Simulation summary

a mean-field microkinetic model on rev-vdW-DF2 (worse than guessing on published processes) run on thermal ALD of TiSi2 on Si/Ti-terminated C54-TiSi2(131) (axes a < b < c) from Ti(CH3)2Cp2, then SiH3CH3, doses: 10 Pa for 2 s then 100 Pa for 10 s, with 5 s purges (remark: this model missed its lab check; the model has no sink for the precursor's carbon, so any that stays limits growth; saturation is unsure, as dense layers rebuild the surface; no growth of TiSi2, with solid C favoured; that may be false, as this functional puts deposition too far uphill) finished: net number of Si atoms deposited per unit area per cycle at 200 °C = 0.00 atoms/nm², net number of Ti atoms deposited per unit area per cycle at 200 °C = 0.00 atoms/nm², net number of Si atoms deposited per unit area per cycle at 400 °C = 0.00 atoms/nm², net number of Ti atoms deposited per unit area per cycle at 400 °C = 0.00 atoms/nm²
a mean-field microkinetic model on optB88-vdW//rev-vdW-DF2 (worse than guessing on published processes) run on thermal ALD of Ti5Si3 on Si/Ti-terminated Ti5Si3(0001) from TiCpCl3, then SiH4, then H2, doses: 10 Pa for 2 s then 100 Pa for 10 s then 100 Pa for 10 s, with 5 s purges (remark: this model missed its lab check; the model has no sink for the precursor's carbon, so any that stays limits growth; no growth of Ti5Si3; that may be false, as this functional puts deposition too far uphill) finished: net number of Si atoms deposited per unit area per cycle at 100 °C = 0.00 atoms/nm², net number of Ti atoms deposited per unit area per cycle at 100 °C = 0.00 atoms/nm²
a mean-field microkinetic model on optB88-vdW//rev-vdW-DF2 (worse than guessing on published processes) run on thermal ALD of TiSi onto the Si-terminated TiSi(210) substrate (b < c < a axis convention) from Ti(N(CH3)2)4, then Si3H8, doses: 10 Pa for 2 s then 100 Pa for 10 s, with 5 s purges (remark: this model missed its lab check; growth from the precursor alone may be false; the model has no sink for the precursor's carbon, so any that stays limits growth; saturation is unsure, as dense layers rebuild the surface; no growth of TiSi, with solid C favoured; that may be false, as this functional puts deposition too far uphill; the precursor alone deposits more if its residues can form a compound; not yet steady) finished: net number of Si atoms deposited per unit area per cycle at 300 °C = 0.0094 atoms/nm², net number of Ti atoms deposited per unit area per cycle at 300 °C = 0.00 atoms/nm²